First-principles data

Within PBE, the (110) face of Cs1 F6 Ge1 Rb1 (F$\bar{4}$3m) (slab thickness = 9.5 Å) is found to have an electron affinity of 2.33 eV.

Within LDA+U, N substituting for O (site 3 of 3) in Ruddlesden–Popper Sr$_{3}$Ti$_{2}$O$_{7}$ (I4/mmm) (14.3% N doping) is found to have a net spin moment of the cell of 1 μB and a largest spin moment on one atom of 0.472 μB.

Within LDA, SnAlInGeO6 (R3) is found to have a mean electron effective mass of 0.98 electron masses.

Within PET-OMat-S (machine-learned potential), Co2 Fe3 (Fmmm) is found to have a lowest optical phonon at the zone centre (negative if imaginary) of 84.76 cm⁻¹.

Mg1 O6 Sn5 (Pmm2) was studied in r2SCAN+D3(BJ), where its formation energy equals -1.58 eV per atom.

The (010) face of C1 Ge1 Si4 (Imm2) (slab thickness = 3.7 Å) was studied in PBEsol, where its work function equals 4.72 eV.

A (11-20) film of Bi (about 12 Å thick) was studied in PBE, where its work function equals 4.24 eV.

Hf1 S2 Se2 W1 (Pm) was studied in PBE+D3(BJ), where its volume equals 20.2 Å³ per atom.

Se4 Sn1 Ti1 (Imma) was studied in PET-OMat-S (machine-learned potential) (remark: without LO-TO splitting), where its highest zone-center phonon frequency equals 265 cm⁻¹.

The (11$\bar{2}$0) face of Ga1 Li1 Se2 (R3m) (slab thickness = 10.1 Å) was studied in LDA, where its electron affinity equals 4.93 eV.

Within LDA, F substituting for O (next to 2 Al, 1 Ga and 1 Zn) in Al3 Ga1 O8 Zn2 (R$\bar{3}$m) (sublattice concentration 1/16) (remark: doubtful: it includes the strain energy of another functional's geometry) is found to have a substitution energy of 2.13 eV.

Mo1 Nb1 W1 (P$\bar{3}$m1) was studied in PBE, where its theoretical band gap equals 0.00 eV.

Ge2 N8 Si1 Sn3 (Pm) was studied in PBEsol (remark: doubtful), where its formation energy equals -0.12 eV per atom.

Within PBE, the (100) face of As1 B3 N2 (C2/m) (slab thickness = 16.2 Å) is found to have a work function of 4.76 eV.

Within MACE-MPA-0 (machine-learned potential), a neutral O vacancy (next to 2 Sn) in Ba2ZrSnO6 (P4/mmm) (30-atom cell, from the pure elements) is found to have a formation energy of 4.04 eV.

Within PBE, a slab model of the (111) surface of La3 Mg1 (slab thickness of about 12 Å) is found to have a work function of 3.13 eV.

Within rSCAN, Sn substituting for Sb in ilmenite KSbO$_{3}$ (sublattice concentration 1/8) is found to have a theoretical widest gap near the Fermi level of 2.873 eV and a theoretical gap between filled and empty levels of 0.000 eV.

The (001) face of pyrite-type SnO$_{2}$ (Pa$\bar{3}$) (slab thickness = 10.2 Å) was studied in LDA, where its theoretical smallest direct gap equals 0.695 eV. In experiments on SnO2 (P42/mnm), the band gap is 3.7 eV (n-type).

Within PBE, Sb substituting for Cd (4-fold site) in As1 Br1 Cd2 (P3m1) (sublattice concentration 1/18) (remark: doubtful: the moment doesn't fit the electron count, so bands are partly filled on this k-mesh) is found to have a net spin moment of the cell of 2 μB and a largest spin moment on one atom of 1.383 μB.

Within r2SCAN0, Na2Sb4O11 (R-3c) is found to have a theoretical widest gap near the Fermi level of 3.915 eV and a theoretical gap between filled and empty levels of 3.915 eV.

Within r²SCAN, the neutral S vacancy in Cd1 S1 Se1 Zn1 (P3m1) (36-atom cell, chemical potentials of the pure elements) (remark: doubtful: it includes the strain energy of another functional's geometry) is found to have a formation energy of 3.34 eV.

A neutral Rb-on-Au antisite in Rb3AuO2 (R-3c) (24-atom cell) was studied in PBE, where its theoretical widest gap near the Fermi level equals 1.546 eV and its theoretical gap between filled and empty levels equals 1.546 eV.

Within PBE, Cd2 Mn3 Te5 (Cm) (remark: not the ground state) is found to have a theoretical widest gap near the Fermi level of 0.231 eV and a theoretical gap between filled and empty levels of 0.231 eV.

Within r2SCAN+D3(BJ), C substituting for P in Br1 P1 Pt1 (P3m1) (sublattice concentration 1/9) is found to have a density of states within about 0.4 eV of the Fermi level of 0.185 states/eV per atom.